DFT results

[PET-MAD-S 1.6 (machine-learned potential)] Fr2NbSeICl4 in I4mm: elastic constant C44 = 11.01 GPa, highest zone-centre vibration of the computed cell = 338.1 cm⁻¹, energy of mixing from Fr2NbSeCl5 and Fr2NbSeI5 in the I4mm structure = -2.581 meV/atom, Poisson's ratio (Hill average) = 0.280, longitudinal speed of sound in a polycrystal = 2.284 km/s, transverse speed of sound in a polycrystal = 1.264 km/s